Calculations on orthorhombic VCrCs2S4 (Fddd) with r2SCAN+rVV10 yield an average volume per atom of 30 A^3/atom.